Computed values

CsKCdSn [#38], neutral V_K center, simulation box of 32 atoms
functional: r2SCAN meta-GGA
mean radial shift ⟨Δr⟩ of the defect's first neighbours (negative if inward): -0.018 Å
maximum host-atom displacement: 0.885 Å

Y6Si2SbTe3 [P-1], neutral Si vacancy, 36-atom cell, from the pure elements
functional: HSE06 hybrid DFT
remark: doubtful: it includes the strain energy of another functional's geometry
E_f: 2.70 eV

Hf₂ZnIn, slab model of the (110) surface, thickness: approx. 8 Å
functional: DFT-LDA
D(E) averaged from about 0.2 eV below to about 0.2 eV above E_F: 0.924 states/eV per atom

Hf₂TiS₄Se₂ [#12], 2D form, 1-layer
functional: r2SCAN+D3(BJ)
E_vac − E_CBM: 5.48 eV

TaIrAl [#189], (10-10) slab, 19.3 Å slab
functional: r2SCAN meta-GGA
D(E) averaged from about 0.2 eV below to about 0.2 eV above E_F: 0.520 states/eV per atom

Rb₂MgZn₂Se₄ [#12], (010) slab, 4.0 Å slab
functional: DFT (PBEsol)
calculated bandgap energy: 2.09 eV

Mg3WPt12 [P4/mmm]
functional: HSE06 hybrid DFT
D(E) averaged from about 0.4 eV below to about 0.4 eV above E_F: 0.519 states/eV per atom

LaSc2NO2 [P-3m1]
functional: DFT (PBEsol)
E_f: -2.73 eV per atom

ordered Hf₁.₅Ti₀.₅BiP [#156]
functional: HSE06 hybrid DFT
calculated bandgap energy: 0.00 eV

Pt2Ni3 [I4/mmm]
functional: HSE06 hybrid DFT
D(E) averaged from about 0.2 eV below to about 0.2 eV above E_F: 0.377 states/eV per atom
spin polarization around the Fermi energy: -29.98 %
max. atomic spin moment m_s: 1.186 Bohr magnetons

Cd2HgSeTe2 [Cm], Bi substituting for Se, 1 in 6
functional: r2SCAN meta-GGA
lattice constant a: 15.23 Å
unit-cell parameter b: 4.591 Å
c lattice constant: 6.372 Å
average bond length at the dopant site (4 nearest neighbors): 2.837 Å
relative change in volume per atom: 1.297 %

Ge₅Si₇ [#6]
functional: DD-r2SCANH
calculated largest energy gap near the Fermi level: 0.903 eV
calculated energy of the lowest unoccupied state relative to the highest occupied state: 0.903 eV

Al₂BAs₃ [#44], (010) slab, 11.4 Å slab
functional: DFT-LDA
remark: doubtful: it includes the strain energy of another functional's geometry
surface energy γ: 1.16 J/m²

CaPt₂ZnSi [#129]
functional: r2SCAN meta-GGA
D(E) averaged from about 0.4 eV below to about 0.4 eV above E_F: 0.440 states/eV per atom

Hf4Mn2Fe5Co [C2/m]
functional: r2SCAN meta-GGA
calculated bandgap energy: 0.00 eV

BaRuIrAs₂ [#119], (100) slab, 4.1 Å slab
functional: r2SCAN+SOC
remark: doubtful: it includes the strain energy of another functional's geometry
surface energy γ: 1.17 J/m²

Au2Ag7Ga2 [C2/m], (110) surface, 13.9 Å film
functional: DFT-LDA
WF: 4.53 eV

CeCr4Mn3O12 [Im-3], neutral Cr vacancy, 40-atom cell
functional: DFT (PBEsol)
remark: not the ground state
mean radial shift ⟨Δr⟩ of the defect's first neighbours (negative if inward): 0.091 Å
maximum host-atom displacement: 0.311 Å

ordered Cs₂S₀.₅Se₀.₅ [#166], N_S center, on 1 of 4 sublattice sites
functional: PBEsol+SOC
net μ_spin per cell: 1 Bohr magnetons
max. atomic spin moment m_s: 0.626 Bohr magnetons
highest atom-resolved orbital moment m_L in absolute value: 0.001 Bohr magnetons

Rb₂PdH₂ [#139], (001) slab, 19.0 Å slab
functional: r2SCAN+rVV10+SOC
E_vac − E_CBM: 0.51 eV

Au [#225], Ag_Au center, doped with 6.25% silver
functional: r2SCAN meta-GGA
D(E) averaged from about 0.4 eV below to about 0.4 eV above E_F: 0.266 states/eV per atom

wurtz-stannite Ag₂ZnSiS₄
functional: HSE06 hybrid DFT
E_f: -0.61 eV per atom

PuOI [#129], 2D form, 1-layer
functional: rev-vdW-DF2+SOC
max. atomic spin moment m_s: 4.610 Bohr magnetons
highest atom-resolved orbital moment m_L in absolute value: 3.010 Bohr magnetons

WMoSSe3 [P21/m]
functional: MACE-MPA-0+D3(BJ) (machine-learned potential)
isotropic shear modulus μ (Hill approximation): 36.13 GPa
VRH Young's modulus: 89.72 GPa
Poisson's ratio (Voigt–Reuss–Hill average): 0.242